## Ag1 I6 Na2 Y1 (#146)
hybrid DFT (HSE06) results
elastic stiffness c44: 3.32 GPa
isotropic Poisson ratio (VRH): 0.316
longitudinal sound velocity v_l (polycrystalline): 1.984 km s⁻¹
transverse sound velocity v_t of the polycrystalline aggregate: 1.028 km s⁻¹
θ_D from elastic constants: 99.94 K

## Ag3 Cs1 K2 Sb2 (#166)
PET-OMat-S+D3(BJ) (machine-learned potential) results
elastic stiffness c44: 13.28 GPa
isotropic Poisson ratio (VRH): 0.267
longitudinal sound velocity v_l (polycrystalline): 2.618 km s⁻¹
transverse sound velocity v_t of the polycrystalline aggregate: 1.477 km s⁻¹
θ_D from elastic constants: 155.0 K

## Cu1 Nb1 Ru2 Ta2 (#99)
PET-OMat-S (machine-learned potential) results
remark: doubtful: it relaxed to a cell whose proportions differ from the given one's by over 8%
elastic stiffness c44: 82.39 GPa
isotropic Poisson ratio (VRH): 0.381
longitudinal sound velocity v_l (polycrystalline): 4.773 km s⁻¹
transverse sound velocity v_t of the polycrystalline aggregate: 2.090 km s⁻¹
θ_D from elastic constants: 280.4 K

## Ga4B2PSb5 (P3m1)
DFT (PBEsol) results
elastic stiffness c44: 36.72 GPa
isotropic Poisson ratio (VRH): 0.240
hardness (Vickers, empirical estimate): 6.376 GPa
longitudinal sound velocity v_l (polycrystalline): 4.708 km s⁻¹
transverse sound velocity v_t of the polycrystalline aggregate: 2.752 km s⁻¹
θ_D from elastic constants: 318.0 K